Q: What does r2SCAN+rVV10 give for CoPdSi [P4/nmm]?
A: The density of electronic states g(E) within roughly 0.4 eV on either side of the Fermi level is 0.786 states/eV per atom.

Task: estimate the DFT-LDA result for Ba_Ti in C15 Co2Ti [Fd-3m] (1 of 8 replaced).
Answer: density of electronic states g(E) within roughly 0.4 eV on either side of the Fermi level 1.357 states/eV per atom